Simulation summary

With MGGAC, we obtain for GePbSi4 [P3m1] a density of states within about 0.4 eV of the Fermi level of 0.089 states/eV per atom.
Calculations on the cesium strontium gallium chloride CsSrGaCl6 [P312] with r²SCAN yield a density of 2.625 g/cm³, a mean distance to the nearest neighbour of 2.567 Å, a lattice constant a of 7.004 Å, a lattice constant c of 7.488 Å and a mean distance from the Sr site to its 6 nearest neighbours of 2.887 Å.
Calculations on Cs2SeCl4Br2 [I4/mmm] with WC yield a theoretical smallest direct gap of 2.519 eV.
With PET-MAD-S 1.6+D3(BJ) (machine-learned potential), we obtain for the francium cesium potassium chloride Fr2CsK3Cl6 [C2/m] a lowest optical phonon at the zone centre (negative if imaginary) of 39.09 cm⁻¹.
Calculations on the beryllium copper gallium selenide BeCuGaSe3 [Cm] with revPBE0+SOC yield a volume of 20.7 Å³/atom.
Calculations on Zr3TiPd2 [Amm2] with r²SCAN yield a formation energy of -0.47 eV/atom.
Calculations on Al4BGaN6 [Cm] with r²SCAN yield a formation energy of -1.26 eV/atom.
Calculations on the Co-Pt-Ni compound CoPtNi2 [F222] with HISS (remark: doubtful: the cell isn't fully relaxed) yield a magnetic moment of 1.06 μB/atom.